DFT results

According to r²SCAN+rVV10, a substrate-free ZrO$_{2}$ film with a thickness of 8 cation layers, cut parallel to the (111) plane of the polar Pca21 crystal (polar axis [001], no adsorbates) (remark: not checked against measurements; includes the effect of the field from its faces' net charge) has an excess normal force per unit width per face along the 7.17 Å cell edge (positive in tension) of 2.09 N/m, a surface excess stress per side of the slab, at right angles to the 7.17 Å cell axis (negative if compressive) of 2.37 N/m and an absolute off-diagonal in-plane component of the excess stress tensor per face, with one axis along the 7.17 Å cell edge of 0.49 N/m.